Ba$_4$Mn$_3$ThO$_{12}$ (space group R$\bar{3}$m) | r2SCAN+U | magnitude of the Mn spin magnetic moment with spin-orbit coupling 2.56 μ_B
LaZrBi$_3$ (space group Pbcm) | r2SCAN+rVV10 | V$_{zz}$(La) -4.91 ×10²¹ V/m² | asymmetry parameter of the electric field gradient at La 0.30 | absolute value of the nuclear quadrupole coupling constant of lanthanum 24.4 MHz | highest nuclear quadrupole resonance frequency of lanthanum 5.19 MHz | V$_{zz}$(Zr) -7.71 ×10²¹ V/m² | asymmetry parameter of the electric field gradient at Zr 0.07